Compound, Symmetry, Theory, Remark, Ag2CO3–Ag2CS3 mixing energy (P21/m endmembers as reference) [meV per atom]
Ag4C2SO5, Pm, HSE06, doubtful: it includes the strain energy of another functional's geometry, -1.430